crystal  symmetry  method  result  measured
Sc4Al4O11  P1  HSE06  calculated smallest direct band-gap energy E_g,dir 2.73 eV  -
CdIn2Se4  P-3m1  HSE06+D3  calculated smallest direct band-gap energy E_g,dir 0.48 eV; density 5.87 g/cm3; E_compound − E_competing phases 100 meV atom⁻¹  CdIn2Se4 (tetragonal pseudocubic, P-42m): density = 5.54 g/cm³; CdIn2Se4 (α, P-42m): smallest direct gap = 1.64 eV (optical absorption)
MgZnTe2  P-4m2  HSE06  calculated smallest direct band-gap energy E_g,dir 2.55 eV; calculated E_g^SOC 2.25 eV  -
Cu2CdGeTe3S  Cm  HSE06  calculated smallest direct band-gap energy E_g,dir 0.82 eV  -
TaI2Cl2  Immm  HSE06+D3  calculated smallest direct band-gap energy E_g,dir 1.98 eV; density 5.83 g/cm3; E_compound − E_competing phases -38 meV atom⁻¹  -
cubic spinel ZnGa2O4  -  r2SCANh  calculated smallest direct band-gap energy E_g,dir 4.41 eV; density 6.24 g/cm3; E_compound − E_competing phases -55 meV atom⁻¹  density = 6.15 g/cm³
BaV4O9  P2/c  r2SCANh  calculated smallest direct band-gap energy E_g,dir 1.88 eV; density 4.82 g/cm3; E_compound − E_competing phases 1 meV atom⁻¹  -
BaInGeF  P3m1  HSE06  calculated smallest direct band-gap energy E_g,dir 0.77 eV; calculated E_g^SOC 0.65 eV; density 5.48 g/cm3; E_compound − E_competing phases 141 meV atom⁻¹  -
double perovskite Ba2LuSbO6  -  HSE06  calculated smallest direct band-gap energy E_g,dir 5.35 eV  -
KPaO3  Pm-3m  HSE06  calculated smallest direct band-gap energy E_g,dir 5.36 eV  -
Rb2Sn(OH)6  R-3  HSE06  calculated smallest direct band-gap energy E_g,dir 5.70 eV; calculated E_g^SOC 5.69 eV  -
K2Ca(CO3)2  R-3m  HSE06  calculated smallest direct band-gap energy E_g,dir 6.40 eV  -
BaSnSi3O9  P-6c2  r2SCANh  calculated smallest direct band-gap energy E_g,dir 5.83 eV; density 4.14 g/cm3; E_compound − E_competing phases -30 meV atom⁻¹  -
MgCdZn2Te4  I-42m  HSE06  calculated smallest direct band-gap energy E_g,dir 2.18 eV  -
Cu2ZnB2O6  P2_1/c  r2SCAN+U  calculated smallest direct band-gap energy E_g,dir 2.16 eV  -
Ge3As2O9  P63/m  HSE06  calculated smallest direct band-gap energy E_g,dir 5.28 eV  -